DFT results

ordered Ca$_{0.25}$Sr$_{0.75}$S in P4/mmm, tetragonal; r2SCAN meta-GGA; enthalpy of formation: -2.45 eV per atom
Al4Ga4P3As4Sb in Pm; PET-OMat-S+D3(BJ) (machine-learned potential); enthalpy of formation: -0.34 eV per atom
Zr3Zn in Pmmm; r2SCAN-L; enthalpy of formation: -0.09 eV per atom
ordered TiTa$_{0.5}$Nb$_{0.5}$Cu$_4$ in C2/m, monoclinic; r2SCAN meta-GGA; enthalpy of formation: -0.07 eV per atom
NiTaO$_4$ in I-4m2, tetragonal; N12; enthalpy of formation: -1.83 eV per atom
Ni6SnSb in P-6m2; HSE06 hybrid DFT; enthalpy of formation: -0.16 eV per atom
VSTe in P-6m2, hexagonal; rVV10; enthalpy of formation: -0.54 eV per atom
BaScPt$_2$Zn in I-4m2, tetragonal; HSE06 hybrid DFT; enthalpy of formation: -0.92 eV per atom